Computed values

| formula | space group | functional | remark | ΔEf [eV/atom] | measured |
|---|---|---|---|---|---|
| SrZn₂GeP | I4mm | HSE06 | doubtful: it includes the strain energy of another functional's geometry | -0.44 | - |
| SnSi2Ge3 | I-4m2 | WC | - | 0.07 | - |
| Y₂PtCu | Amm2 | PBEsol | - | -0.77 | - |
| Ga5InN6 | P3m1 | PET-OMAD-S (machine-learned potential) | - | -0.47 | - |
| Mg₆AuZn | I4/mmm | BLYP | - | -0.22 | - |
| TiNbGa₂As₂ | P4mm | HSE06 | - | -0.53 | - |
| CrFe₂Rh | I4/mmm | PBEsol | doubtful | 0.01 | - |
| CsLaS₂O₈ | P3̄m1 | HSE06 | - | -2.27 | - |
| NaBiSe₂ | R3̄m | LDA | - | -0.73 | - |
| Fe₃PtNi₂ | Cmmm | r2SCAN | - | -0.19 | - |
| GaAlP₂ | Pmc2₁ | HSE06 | doubtful: it includes the strain energy of another functional's geometry | -0.62 | - |
| MgHgS₂ | Pmmn | r2SCAN | - | -0.81 | - |
| LiIn₃Mn₄Sn₄ | I4mm | PBEsol | - | 0.08 | - |
| WIr₄Al₃ | P4/mmm | PBEsol | - | -0.75 | - |
| In₃GaAlSb₅ | R3m | HSE06 | - | -0.22 | - |
| LaMoN₃ | Ama2 | SCAN | doubtful: it includes the strain energy of another functional's geometry | -1.13 | - |
| Cs₂RbRhF₆ | R3̄ | LDA | - | -2.58 | - |
| Mg₂Zn₃Se₄Te | R3m | SevenNet-l3i5 (machine-learned potential) | - | -0.82 | - |
| CaO | F-43m | MACE-MPA-0+D3(BJ) (machine-learned potential) | - | -3.01 | CaO (cubic, Fm-3m): formation enthalpy -151.9 kcal/mol |
| GaAl₂AsN₂ | P3m1 | LDA | doubtful: it includes the strain energy of another functional's geometry | -0.84 | - |
| Ta₃Mo₂WB₆ | C2 | LAK | doubtful: it includes the strain energy of another functional's geometry | -0.64 | - |
| SrGaPO | P3m1 | PBEsol | - | -1.64 | - |
| Al6N2P2SbAs | P1 | PET-MAD-S 1.6 (machine-learned potential) | - | -0.66 | - |
| Rb2MgCl2Br2 | I4/mmm | r2SCAN+rVV10 | - | -2.21 | - |